rearranged form of amorphous HfO2 with F, then modified (O replaced by 2 F: 5.0 per nm²), recoil ejection of HfF5 from the surface, kick along the outward normal to the group HfF5 as a whole with ligands that it shared with its neighbours, which has 2 Hf-F and 4 F-Hf bonds to the surface and whose Hf lies 1.82 Å below the highest atom, 1.19 nm² cell at 0 K by r2SCAN (remark: a learned potential made the glass) → mean length of its Hf-F bonds to the surface (before the kick) 2.17 Å, mean length of its F-Hf bonds to the surface (before the kick) 2.08 Å, mean Hf-F bond length within the group (before the kick) 2.04 Å, total Bader charge of the group (before the kick) -0.69 e, Bader charge of the kicked Hf (before the kick) 2.81 e, mean Bader charge of the F bonded to it (before the kick) -0.77 e